DFT results

* Sc8P2TeSeS4 (space group C2/m): DFT (r2SCAN) volume per atom 19.5 Å³ per atom
* monoclinic Ir4 Pd1 Ti11 (space group #9), widely separated impurity pair: hybrid DFT (HSE06) (remark: doubtful: it includes the strain energy of another functional's geometry) pair association energy (negative favors association) 0.218 eV
* Co2 Ni7, (11-20) surface slab, ~8 Å slab cut parallel to {211} of the cubic parent structure, with Al occupying the outermost Ni sites: hybrid DFT (HSE06) average DOS within approximately ±0.2 eV of the Fermi level 0.245 states/eV per atom, spin polarization near the Fermi level -14.34 %, maximum site-projected spin moment 2.054 μB
* cubic ordered Na0.625Li0.375 (space group #229), Mg_Na (next to 8 Na), 1 in every 20 substituted: DFT (r2SCAN) average DOS within approximately ±0.4 eV of the Fermi level 0.487 states/eV per atom
* Ag2SbF8 (space group C2/m), (100) surface, 10.0 Å film: DFT-PBEsol work function 6.98 eV
* triclinic Hg2 S1 Te5 Zn4 (space group #1), Al_Zn (site 4 of 4), 1 in every 12 substituted: DFT-PBEsol calculated energy of the lowest unoccupied state relative to the highest occupied state 0.000 eV
* tetragonal Al2 As1 B1 P2 (space group #119), Ge_P, 1 in every 18 substituted: SOGGA calculated energy of the lowest unoccupied state relative to the highest occupied state 0.000 eV
* ZrBi (space group P213), (001) surface, 11.5 Å film: TASK average DOS within approximately ±0.4 eV of the Fermi level 0.515 states/eV per atom
* triclinic Al1 Ga3 La3 (space group #2), Gd_La (next to 4 Al and 7 Ga), 1 in every 12 substituted: hybrid DFT (HSE06) average DOS within approximately ±0.4 eV of the Fermi level 0.489 states/eV per atom, spin polarization near the Fermi level 23.33 %, M_tot per cell 11.49 μB, maximum site-projected spin moment 7.352 μB
* monoclinic Au1 Ba1 Sc1 Se3(010) slab (space group #11), 6.1 Å slab: DFT-PBEsol E_vac − E_VBM 4.45 eV
* orthorhombic ordered W0.5Mo0.5(010) slab (space group #67), 8.9 Å slab: MACE-MPA-0 (machine-learned potential) surface energy γ 3.04 J/m2
* trigonal Ag1 Ga2 Pd2 Sc1 (space group #164): DFT (r2SCAN) calculated E_gap 0.00 eV